First-principles data

Crystal, Symmetry, Functional, a [Å], c [Å], measured
ilmenite NiTiO₃, R-3, BEEF-vdW, 5.085, 13.942, "a = 5.05, c = 13.85 Å (E2_2)"